Calculated properties

compound & case & method & WBI of the In–As bond to the leaving group & q$_{IAO}$(central In) [e] & IAO atomic charge on the departing As atom [e] \\
\hline
intermediate in the aqueous cleavage of the In-As bond of In(OH)$_{2}$(H$_{2}$O)-AsH$_{2}$ (a cluster model of InAs) by acid hydrolysis with H$_{3}$O⁺ & 2 further explicit waters, etchant at 1 mol/L, hydrolysis; at this point: with the bond whole and no new group other than water on the metal & ωB97M-V/SMD//B3LYP-D4 & 0.62 & 1.49 & 0.34 \\